When hexagonal intermetallic Pd3Ni7 (P-6m2) is calculated with HSE, the electronic DOS in a window of about ±0.4 eV centered on the Fermi energy is 0.364 states/eV per atom, the spin polarization around the Fermi energy is -33.89 % and the largest local magnetic moment (spin contribution) is 1.236 Bohr magnetons.